DFT results

formula, symmetry, system, functional, result
RbYRh4O8, P-1, temperature: 300, "Boltzmann equation in PET-MAD, on a structure that the potential relaxed and DFT didn't", average lattice thermal conductivity at 300 K from the Boltzmann transport equation with a machine-learned potential 7.05 W m-1 K-1; largest eigenvalue of the κ_l tensor at 300 K (MLIP + BTE) 11.34 W m-1 K-1; LTC in the most thermally resistive direction at 300 K from the phonon Boltzmann equation with MLIP force constants 1.28 W m-1 K-1; ratio of largest to smallest principal lattice thermal conductivity at 300 K from the phonon Boltzmann equation with a machine-learnt potential 8.86; isotropic average of κ_l at 300 K in the absence of isotopic disorder (MLFF-based Boltzmann transport calculation) 7.07 W m-1 K-1; MLIP-BTE average phonon linewidth normalized by frequency at 300 K 0.9 %
PrZr3F15, R3m, -, r2SCAN, formation energy from the elements -4.11 eV/atom